Simulation summary

atomic S adsorbed on the clean NiAl(110) surface, adsorbate loading of 1.08 per nm² by RPBE → closest bonding distance of adsorbate S to surface Ni 2.29 angstrom